Computed values

Within r²SCAN+rVV10 with HSE06 band edges, orthorhombic BiVO₄(010) on HfO₂(001) (Pbca), fit 3 is found to have a valence band lineup (BiVO₄ measured from HfO₂) of 0.148 eV and a conduction band lineup (BiVO₄ measured from HfO₂) of -2.31 eV. rhombohedral MgAl₂Se₄(0001) on tetragonal BaTiO₃(100) was studied in r²SCAN+rVV10 with HSE06 band edges, where its valence band lineup (MgAl₂Se₄ measured from BaTiO₃) equals 1.74 eV and its conduction band lineup (MgAl₂Se₄ measured from BaTiO₃) equals 0.413 eV. Within r²SCAN+rVV10 with HSE06 band edges, cubic C(110) on cubic ScAuSn(110) is found to have a valence band lineup (C measured from ScAuSn) of -1.33 eV and a conduction band lineup (C measured from ScAuSn) of 3.82 eV. F-43m GaN(111)A on P63/mmc MoS2(0001) was studied in r²SCAN+rVV10 with HSE06 band edges, where its valence band lineup (GaN measured from MoS₂) equals -1.91 eV and its conduction band lineup (GaN measured from MoS₂) equals -0.353 eV. Within r²SCAN+rVV10 with HSE06 band edges, cubic BaS(100) on tetragonal BaS₃(001) is found to have a valence band lineup (BaS measured from BaS₃) of 1.44 eV and a conduction band lineup (BaS measured from BaS₃) of 2.05 eV. P63/mmc WSe2(0001) on Pm-3m BaSnO3(100) was studied in r²SCAN+rVV10 with HSE06 band edges, where its valence band lineup (WSe₂ measured from BaSnO₃) equals 1.22 eV and its conduction band lineup (WSe₂ measured from BaSnO₃) equals 0.0511 eV. perovskite LaLuO₃(100) on cubic InP(110) was studied in r²SCAN+rVV10 with HSE06 band edges, where its valence band lineup (LaLuO₃ measured from InP) equals -2.15 eV and its conduction band lineup (LaLuO₃ measured from InP) equals 3.03 eV. Within r²SCAN+rVV10 with HSE06 band edges, orthorhombic MoO₃(100) on tetragonal PbTiO₃(210) is found to have a valence band lineup (MoO₃ measured from PbTiO₃) of -2.63 eV and a conduction band lineup (MoO₃ measured from PbTiO₃) of -2.28 eV. cubic NaCl(100) on cubic ScN(100) was studied in r²SCAN+rVV10 with HSE06 band edges, where its valence band lineup (NaCl measured from ScN) equals -3.81 eV and its conduction band lineup (NaCl measured from ScN) equals 1.95 eV. rhombohedral SrNiF₆(112̄0) on rhombohedral CuRhO₂(011̄2) was studied in r²SCAN+rVV10 with HSE06 band edges, where its valence band lineup (SrNiF₆ measured from CuRhO₂) equals -2.40 eV and its conduction band lineup (SrNiF₆ measured from CuRhO₂) equals -0.860 eV. Within r²SCAN+rVV10 with HSE06 band edges, F-43m BeS(111)A on R-3 CrI3(0001), fit 2 is found to have a valence band lineup (BeS measured from CrI₃) of -0.131 eV and a conduction band lineup (BeS measured from CrI₃) of 2.47 eV. F-43m LiZnP(110) on C2/m Sb2AsS2(20-1) was studied in r²SCAN+rVV10 with HSE06 band edges, where its valence band lineup (LiZnP measured from Sb₂AsS₂) equals -0.0471 eV and its conduction band lineup (LiZnP measured from Sb₂AsS₂) equals 1.20 eV. Within r²SCAN+rVV10 with HSE06 band edges, cubic ScPdSb(110) on cubic SrTiO₃(110) is found to have a valence band lineup (ScPdSb measured from SrTiO₃) of 3.44 eV and a conduction band lineup (ScPdSb measured from SrTiO₃) of 0.501 eV. Within r²SCAN+rVV10 with HSE06 band edges, tetragonal CaO₂(001) on tetragonal GeO₂(100) is found to have a valence band lineup (CaO₂ measured from GeO₂) of 3.00 eV and a conduction band lineup (CaO₂ measured from GeO₂) of 4.36 eV. Within r²SCAN+rVV10 with HSE06 band edges, perovskite YScO₃(100) on rock-salt KF(100) is found to have a valence band lineup (YScO₃ measured from KF) of 3.23 eV and a conduction band lineup (YScO₃ measured from KF) of 1.13 eV. cubic InP(111)A on rhombohedral Al₂O₃(0001), fit 2 was studied in r²SCAN+rVV10 with HSE06 band edges, where its valence band lineup (InP measured from Al₂O₃) equals 3.70 eV and its conduction band lineup (InP measured from Al₂O₃) equals -3.12 eV.